Calculations on CaHfRh4Si4 (space group P4/mmm, no. 123) with DFT (r2SCAN) yield a formation energy of -1.00 eV per atom. With DFT (LDA), we obtain for HfO2 (space group Pmn21, no. 31) a formation energy of -3.83 eV per atom. Experiment gives HfO2 (phase not stated) a formation enthalpy of -1110 kJ/mol. Calculations on K4BaP2S (space group I4/mcm) with DFT (r2SCAN) yield a formation energy of -0.87 eV per atom. Calculations on Ni3BeH (space group P4/mmm) with DFT (r2SCAN) yield a formation energy of -0.17 eV per atom. Calculations on Sc2GeTe (space group P-6m2, no. 187) with r2SCAN+rVV10 yield a formation energy of -1.12 eV per atom. Calculations on InGa11B4O24 (space group Pm) with DFT (r2SCAN) yield a formation energy of -2.17 eV per atom. With r2SCAN+rVV10, we obtain for BaBr2F (space group C2/c, no. 15) a formation energy of -2.57 eV per atom. With r2SCAN+rVV10, we obtain for MgPH (space group C2, no. 5) a formation energy of -0.45 eV per atom. With DFT (r2SCAN), we obtain for ScGaAl2 (space group P4/mmm, no. 123) a formation energy of -0.49 eV per atom. Calculations on TlAsSe2 (space group Cm) with DFT (r2SCAN) yield a formation energy of -0.24 eV per atom. With r2SCAN+rVV10, we obtain for PtPbBi (space group F-43m) a formation energy of -0.17 eV per atom. Calculations on Sr2RuH6 (space group Fm-3m, no. 225) with DFT (r2SCAN) yield a formation energy of -0.70 eV per atom. With DFT (r2SCAN), we obtain for InSbTe2 (space group P4/mmm, no. 123) a formation energy of -0.20 eV per atom. With DFT (r2SCAN), we obtain for KNaTi2O5 (space group Cm, no. 8) a formation energy of -2.88 eV per atom. Calculations on CuAlSn2P4 (space group I-42m, no. 121) with hybrid DFT (HSE06) yield a formation energy of -0.27 eV per atom. Calculations on BaSbF (space group I4/mmm, no. 139) with r2SCAN+rVV10 yield a formation energy of -2.49 eV per atom.